compound & symmetry & functional & calculated E$_{g}$^dir [eV] \\
\hline
ordered Sc$_{0.5}$Ga$_{0.5}$N & No. 8 & HISS & 3.685 \\